First-principles data

A Ga atom (with a share of the trapped electrons; neighbours O at 1.86, 1.98 and 2.09 Å; nearest metal Zn at 2.53 Å; 1.61 Å from the defect) at an O vacancy (charge 0; the missing O was bonded to 2 Ga and 1 Zn; nearest metals Zn at 1.4 Å, Ga at 1.6 Å, Ga at 2.6 Å, Ga at 3.2 Å and Zn at 3.5 Å) in amorphous InGaZnO4 (cooled at 3 K/ps) was studied in r2SCAN meta-GGA (remark: not checked against measurements; a learned potential made the glass; with the core hole its sign may differ), where its initial-state contribution to the Ga 1s binding energy shift from the average over Ga atoms in the defect-free film equals 0.04 eV and its initial-state chemical shift of the Ga 1s XPS binding energy from the same atom's defect-free value equals -0.14 eV.